First-principles data

Task: estimate the rev-vdW-DF2//r2SCAN+rVV10 result for the reaction [C5H13O2Si]* + Ru(PhEt)(Et-chd) → [C5H13O2Si]Ru(PhEt)* + Et-chd (Ru(PhEt)(Et-chd) = (1-ethyl-1,4-cyclohexadiene)(ethylbenzene)ruthenium) at a full inhibitor layer of trimethoxy(propyl)silane (bound by Si(nPr)(OMe)3 + H* → SiC5H13O2* + CH4O; 2.8 per nm²) on a-SiO2 with a surface OH coverage of 4.1 per nm² (A = 1.45 nm² per cell) (remark: not checked against measurements; one patch of a glass that a learned potential made; the slab has a lower form).
Answer: energy of the separated products relative to the separated reactants 2.57 eV

Task: estimate the RPBE on rescaled rev-vdW-DF2 geometries result for W-doped Ru(0001) (one substitutional W in the topmost layer) (remark: the same calculation in rev-vdW-DF2 missed its lab check on pure metals).
Answer: substitution energy of W for Ru relative to bulk W and bulk Ru -0.10 eV and segregation energy relative to the equivalent site 4.2 Å below the surface (negative if this site is favored) 0.09 eV

Q: What does RPBE ΔSCF on r2SCAN+rVV10 geometries give for a C atom (in C2H6In; bonded to 3 H and In) of the adsorbed product of the step InMe3 → InMe2* + Me* on bare (110)-oriented molybdenum surface (adsorbate coverage of 0.89 per nm²) (remark: its lab check passed, but had no case like this; the product may have lower forms; a charge-transfer final state, so the main line may lie higher)?
A: The C 1s binding energy (referenced to the Fermi level, calibrated to one measured line) is 283.75 eV.

Task: estimate the r2SCAN+rVV10 result for the reaction Si2H6(g) → Si2H5* + H* (dissociative adsorption) at neighbouring atoms of two dimers in one row (bare Ge and bare Ge) on adsorbate-free Si(001)-(2×1) (A = 2.36 nm² per surface cell) (remark: a state with two lone dangling bonds may have a lower, spin-polarized form).
Answer: r(Si-Ge), bond formed, in the product geometry 2.38 Å and r(H-Ge), bond formed, in the product geometry 1.53 Å

Q: What does a collision-limit estimate on PBE0-D3(BJ) give for the gas-phase reaction SnF4(AsH3) → SnF4 + AsH3 (remark: not checked against measurements; at the collision or kT/h limit)?
A: The log10 of an upper bound on the high-pressure rate constant in s⁻¹ at 400 °C is 13.1.

Q: What does ωB97M-V//r2SCAN+rVV10 give for the reaction SnH4(g) + H* → SnH3* + H2(g) (exchange with a surface group; the two bonds swap partners) at a surface Ge atom on Ge(110)-H surface (A = 1.36 nm² per surface cell) (remark: not checked against measurements)?
A: The Ea (relative to the adsorbed state) is 2.35 eV, the apparent barrier referenced to separated reactants is 2.13 eV and the overall activation energy, largest rise from any state to a later one, with desorption included is 2.35 eV.

Task: estimate the CCSD(T)//PBE0-D3(BJ) result for the gas-phase reaction BBr3(PH3) → BBr3 + PH3.
Answer: DH_298 (bond dissociation enthalpy) 44.6 kJ/mol

Task: estimate the GGA-PBEsol result for an oxygen vacancy in an W(110)/m-HfO2(010)/W(110) electrode stack (1.7 angstrom from the electrode's outer atomic plane at interface no. 1, bonding partners 1 Hf and 2 W, 9.4×10¹³ per square centimetre) (remark: one site in one model).
Answer: number of electrons transferred from the defect to the electrode (Bader) 0.94

Task: estimate the HISS result for substitutional platinum neighboring substitutional tin in c-silicon (N↑ − N↓ equivalent to 0 μB at q = 0 and 1 μB at q = -1) (remark: the spin is unsure; such barriers missed their lab check, and real ones can be far lower).
Answer: Marcus-theory energy barrier to electron capture, initial charge 0 0.04 eV and Marcus barrier for hole capture in charge state -1 2.01 eV

Task: estimate the r2SCAN+rVV10 result for a free-standing (010) film of 6 cation layers cut from polar orthorhombic (Pca21) ZrO2 (polar axis c, with 1 × (O replaced by 2 F) on each face per 27 Å² cell) (remark: not checked against measurements).
Answer: average bond distance in metal layer 1 counting inward from the surface (mean of top and bottom) 2.087 Å, average bond distance in metal layer 2 counting inward from the surface (mean of top and bottom) 2.147 Å and average bond distance in metal layer 3 counting inward from the surface (mean of top and bottom) 2.151 Å

Q: What does DLPNO-CCSD(T)/CBS//B3LYP-D4 plus ωB97M-V/SMD solvation give for the aqueous SiH(SiH3)2-H + HF2⁻ reaction (Si-H cleavage, Si cluster model) (associative attack at 1 molar etchant, with 2 more water molecules included explicitly) (remark: this method missed its lab check; the change with temperature is unreliable)?
A: The log10(k_Eyring/s⁻¹) per bond at 80 °C with 1 mol/L etchant is -1.5.

Task: estimate the harmonic transition-state theory on rev-vdW-DF2 result for the reaction C2H2* + O* → CHC* + OH* on Rh(211) (remark: this method missed its lab check on barriers).
Answer: base-10 logarithm of the per-site forward rate constant in s⁻¹ at 200 °C and unit coverages 0.9, base-10 logarithm of the per-site forward rate constant in s⁻¹ at 300 °C and unit coverages 3.1, base-10 logarithm of the per-site forward rate constant in s⁻¹ at 400 °C and unit coverages 4.6 and log10 of the backward rate constant in site⁻¹ s⁻¹ at 300 °C and unit coverages -2.0

Task: estimate the PBEsol + transition-state theory with r2SCAN vibrations result for the Lu adatom on Al-terminated L12 Al3Lu(110) (ideal cut, lowest-energy termination) (remark: the same calculation in r2SCAN missed its lab check on pure metals' adatoms; its lowest form is Lu on Al's site plus Al adatom; a lower path may exist; this ideal face wouldn't be stable in equilibrium).
Answer: log10 of the defect diffusion coefficient along [001] in cm²/s at 300 °C -9.7, lg(δD) for surface mass transport parallel to [001], δD in cm³/s, T = 100 °C, stoichiometric crystal -32.1, lg(δD) for surface mass transport parallel to [001], δD in cm³/s, T = 300 °C, stoichiometric crystal -23.7 and lg(δD) for surface mass transport parallel to [001], δD in cm³/s, T = 400 °C, stoichiometric crystal -21.4

Q: What does HISS give for a single N-for-O substitution in a low-density model of amorphous InGaZnO4 at 5.24 g/cm³ (where the host O had one 1.82 Å bond to Ga and two bonds to In of 2.15 and 2.19 Å) (remark: a learned potential made the glass; not checked against measurements, and a related check on crystals missed; one site in one model)?
A: The transition level ε(1−/1+) measured down from the CBM is 1.30 eV and the transition level ε(1−/1+) measured from the VBM is 2.14 eV.

Task: estimate the ωB97M-V//r2SCAN+rVV10 result for SiHMe3 adsorbed on a free monolayer of MoS2 (associative (non-dissociative) adsorption at 0.72 nm⁻²) (remark: not checked against measurements).
Answer: electronic adsorption energy ΔE_ads, exothermic negative -0.40 eV

Q: What does r2SCAN+rVV10 give for the reaction Hhfac → hfac* + H* (by O-H scission; Hhfac = hexafluoroacetylacetone (enol)) on W (110), bare (A = 1.13 nm² per cell) (remark: not checked against measurements)?
A: The reaction energy from the separated reactants to the adsorbed products, with the surface annealed is -5.21 eV.

Q: What does ωB97X-D3(BJ) give for gaseous Al(tBu)Cl2⁺ (doublet, cation of: (tert-butyl)dichloroaluminium)?
A: The center-to-ligand Al-C separation is 2.140 Å, the center-to-ligand Al-Cl separation is 2.036 Å, the min ∠C-Al-Cl is 113 °, the maximum C-Al-Cl angle is 114 ° and the Cl–Al–Cl angle is 133 °.

Task: estimate the HSE result for a tin atom occupying an arsenic lattice site in α-arsenic tritelluride (at the 4i position with 6 Te nearest neighbours at 2.87 Å on average).
Answer: nearest-neighbor Sn-Te distance (charge state +1) 2.85 Å, Sn dopant offset from the lattice site at q = +1 0.13 Å, nearest-neighbor Sn-Te distance (charge state 0) 2.90 Å, Sn dopant offset from the lattice site at q = 0 0.02 Å, nearest-neighbor Sn-Te distance (charge state -1) 2.97 Å and Sn dopant offset from the lattice site at q = -1 0.11 Å

Q: What does CCSD(T)//ωB97X-D3(BJ) give for the gas-phase dissociative electron attachment e⁻ + AsCl2(NHMe) → AsCl(NHMe) + Cl⁻ (remark: not checked against measurements)?
A: The thermodynamic energy threshold E_thr at 0 K is -0.20 eV.

Q: What does r²SCAN give for the 180° domain wall on (100) in polar orthorhombic (Pca21) HfO2 (with the tetragonal pattern reversed and the polar layers in register, at +1% biaxial strain across the polar axis) (remark: not checked against measurements)?
A: The domain wall energy is 334.9 mJ/m², the wall-migration energy barrier for a single step of the entire wall, with O moving across the cation plane is 22.2 mJ/m² and the polarization change across the domain wall, with oxygen crossing the cation plane is 141.5 μC/cm².

Q: What does LAK on r2SCAN geometries give for heavily scandium-doped ZnO (P63mc, 6.25% of the zinc replaced, 2.6×10²¹ dopant atoms/cm³) (periodically doped with neutral impurities, r2SCAN cell parameters from before doping, excluding SOC) (remark: not checked against measurements)?
A: The VBM shift upon doping, with host-core alignment is -0.015 eV, the VBM spectral weight is 75 %, the Sc character at the top of the valence band is 0.1 %, the energy shift of the bottom of the conduction band on doping, with the cores of the host atoms lined up is 0.036 eV, the remaining spectral weight at the bottom of the conduction band is 97 % and the Sc contribution to the conduction band minimum is 2.4 %.

Q: What does ωB97M-V//r2SCAN+rVV10 give for the etch reaction YF3(s) + 3 H2(g) → YH3(g) + 3 HF(g) of crystalline YF3 [Pnma] (remark: only r2SCAN+rVV10 has a lab check's verdict)?
A: The energy of the overall reaction per atom removed is 11.93 eV.

Task: estimate the r2SCAN ΔSCF on r2SCAN+rVV10 geometries result for a surface Al atom (bonded to 3 O, and to C of the adsorbate; 0.4 Å above the adsorbate-free surface's top heavy atom) beside intact adsorbed GaMe3 on clean α-Al2O3(0001) surface (adsorbate coverage of 0.73 per nm²) (remark: its lab check passed, but had no case like this; its calibration, in a metal, may not carry over; at best metastable, as a reacted form is lower).
Answer: Al 2p3/2 core ionization energy (relative to the vacuum level of the surface with no adsorbate, calibrated using one experimental peak) 78.67 eV

Q: What does r2SCAN on HSE06 geometries give for a magnesium atom occupying a gallium lattice site neighboring a nitrogen monovacancy in wurtzite gallium(III) nitride (charge +1, spin 1/2, about Cs symmetry, nucleus: N with 4 Ga at 1.90 to 1.97 Å, 1.9 Å from the atom with the most spin, mean of 2 alike) (remark: this charge is never the stable one; in a test radical the isotropic part was over 25% off the all-electron value)?
A: The ¹⁴N isotropic hyperfine coupling constant is 6.37 MHz and the dipolar hyperfine coupling T of ¹⁴N (A∥ = A_iso + 2T) is 1.74 MHz.